## Cs₆KNaS₄ (space group I4̄2m, No. 121)
r²SCAN+D4 results
remark: doubtful: it includes the strain energy of another functional's geometry
Cs₃KS₂–Cs₃NaS₂ mixing energy (P4̄m2 endmembers as reference): -2.18 meV atom⁻¹